According to DFT-PBEsol, Ti substituting for Rh at the Σ5 (310)[001] symmetric tilt grain boundary in RhAl with the CsCl structure (area per solute atom of 0.84 nm²) (remark: not checked against measurements) has a segregation energy from a substitutional site in bulk RhAl (negative if bound) (most stable site) of -1.48 eV.